Compound & System & Functional & Remark & Result \\
\hline
a free-standing (101) film of 6 cation layers cut from tetragonal (P42/nmc) ZrO2 & indexed on a 3.6 × 3.6 × 5.2 Å cell, bare, doped with 1 Y for Zr and 1 interstitial H per 45 Å² cell, dopants in the second cation layer & r²SCAN+rVV10 & not checked against measurements & doping energy with bixbyite Y$_2$O$_3$ and H$_2$O as reservoirs and monoclinic ZrO$_2$ as product phase -0.143 eV per Y; change in the vacuum level difference across the slab relative to the undoped slab (surface closer to the dopants minus surface farther away) 0.31 eV \\
substrate-free Hf$_{0.5}$Zr$_{0.5}$O$_2$ film 6 cation layers thick, cut parallel to the (101) plane of the tetragonal P42/nmc crystal & indexed on a 3.6 × 3.6 × 5.2 Å cell, Hf and Zr in alternate planes, 1×2 cell, bare, doped with 2 Y for Hf and 1 O vacancy per 90 Å² cell, dopants in the outermost cation layer at the face with the lower vacuum level before doping & PBEsol on r²SCAN+rVV10 geometries & not checked against measurements; the doped film is only metastable & dopant solution energy (bixbyite Y$_2$O$_3$ consumed, monoclinic HfO$_2$ formed) -0.933 eV per Y; ΔE$_{vac}$(doped) − ΔE$_{vac}$(undoped), both taken as the originally higher-E$_{vac}$ face minus the originally lower one 0.36 eV \\
unsupported 6-cation-layer HfO$_2$ (111) slab cleaved from the monoclinic P21/c phase & unpassivated, 49 Å² cell containing 2 Y_Hf and 1 oxygen vacancy, dopants in the second cation layer from the surface & r²SCAN on r²SCAN+rVV10 geometries & not checked against measurements & dopant solution energy (bixbyite Y$_2$O$_3$ consumed, monoclinic HfO$_2$ formed) 0.161 eV per Y; change in the vacuum level difference across the slab relative to the undoped slab (surface closer to the dopants minus surface farther away) -0.83 eV \\